First-principles data

A surface O atom (bonded to Ir, and to C of the adsorbate; 0.8 Å above the adsorbate-free surface's top heavy atom) beside reacted dicobalt hexacarbonyl tert-butylacetylene (split into C10H10Co2O4 (on Ir), CO (on Ir and O) and CO2 (with O from the slab, with no bond to the surface)) on (2×2) phase of fcc-site O on Ir(111) at 1/4 ML coverage (coverage = 0.98/nm2) was studied in PBEsol ΔSCF on r²SCAN+rVV10 geometries (remark: its lab check passed, but had no case like this; other products may be lower), where its O 1s core-level binding energy relative to EF (calibrated against one experimental peak) equals 530.49 eV.
An O atom (bonded to 2 H, and to Si of the surface) of intact adsorbed H2O on clean CoSi2(111) surface with Si–Co–Si trilayer termination (coverage = 0.91/nm2) was studied in PBEsol ΔSCF on r²SCAN+rVV10 geometries (remark: its lab check passed, but had no case like this), where its O 1s core-level binding energy relative to EF (calibrated against one experimental peak) equals 534.01 eV.
Within r²SCAN ΔSCF on r²SCAN+rVV10 geometries, an O atom (in ClH2OSi; bonded to H and Si; accepting an H bond from O, donating an H bond to O) of the adsorbed product of the step O-SiHCl2* + H2O → O-SiHCl(OH)* + HCl (earlier: SiHCl3 binds at O-H and loses Cl as HCl) on α-cristobalite SiO2(101) with 4.9 single silanols per nm² (coverage 0.61 per nm²) (remark: its lab check passed, but had no case like this; the product may have lower forms) is found to have an O 1s BE (vs. E_vac of the adsorbate-free surface, one-point calibration to experiment) of 538.46 eV, an O 1s binding energy shift relative to the substrate peak of 0.49 eV, an initial-state contribution to the O 1s core-level shift relative to the substrate peak of 0.12 eV and a final-state component of the O 1s CLS (referenced to the substrate line) of 0.37 eV.
A surface O atom (bonded to 3 Hf, and to Si of the adsorbate; 0.9 Å below the adsorbate-free surface's top heavy atom) beside intact adsorbed SiPh(OMe)3 on OH-terminated m-HfO2(-111) (terminal OH: 2.3 nm⁻², bridging OH: 2.3 nm⁻²) (coverage = 0.76/nm2) was studied in HSE06 ΔSCF on r²SCAN+rVV10 geometries (remark: its lab check passed, but had no case like this), where its O 1s BE (vs. E_vac of the adsorbate-free surface, one-point calibration to experiment) equals 535.65 eV and its O 1s binding energy shift relative to the substrate peak equals 0.46 eV.